DFT results

According to r2SCAN meta-GGA, Ti on Si's site at the perfect 60° dislocation in Si (Fd-3m) (Burgers vector 1/2⟨110⟩, line along ⟨110⟩, glide plane (111), core structure: glide set, with a 5/7 ring and its core atoms paired along the line, one defect per 15.4 Å of line) has a d_NN(Ti) at the dislocation core, q = 0 of 2.46 Å, a Löwdin charge on Ti at the dislocation core in charge state 0 of 0.65 e, a distance from the dislocation core center to the most stable site, q = 0 of 1.6 Å and an excess Voronoi volume, in the undecorated dislocation core, of the lowest-energy site for defect charge 0 of 2.6 %.